Formula & Symmetry & Method & Calculated energy difference ΔEg between the smallest direct and fundamental band gaps in TASK [eV] \\
\hline
alpha-TiY2O5 & - & TASK & 0.18 \\
Ga2SiSe & I-42d, No. 122 & TASK & 0.30 \\
Ti(CO3)2 & P21/c & TASK & 0.05 \\
Al2Ca3N4 & P2_12_12_1, No. 19 & TASK & 0.05 \\
tetragonal barium dioxide & - & TASK & 0.00 \\
ScLiTe2 & P-3m1, No. 164 & TASK & 0.66 \\
dicalcium stannate (Ca2SnO4) & Pbam, No. 55 & TASK & 0.00 \\
ZnCuAgSiTe4 & I-4, No. 82 & TASK & 0.00 \\
ThSiO4 & P21/c & TASK & 0.08 \\
double perovskite NbScCa2O6 & - & TASK & 0.00 \\
Zn2TiO4 & P4322 & TASK & 0.00 \\
Al4InAgSe8 & F-43m, No. 216 & TASK & 0.00 \\
CuZn3InS5 & P1 & TASK & 0.00 \\
Zn3HgSe4 & I-42m, No. 121 & TASK & 0.00 \\
Sc2Se2S & C2/m, No. 12 & TASK & 0.76 \\
potassium tetraoxorhenate(VII) (KReO4) & I4_1/a, No. 88 & TASK & 0.00 \\
Sr3Ga3Ge2TaO14 & P321 & TASK & 0.07 \\
Ga4In2O9 & P-3c1, No. 165 & TASK & 0.06 \\
barium monouranate (BaUO4) & Pbcm, No. 57 & TASK & 0.00 \\
MgZrN2 & I41/amd & TASK & 0.00 \\
Sc2SeS2 & Immm, No. 71 & TASK & 0.24 \\
ilmenite-type VCuO3 & R-3, No. 148 & TASK & 0.04 \\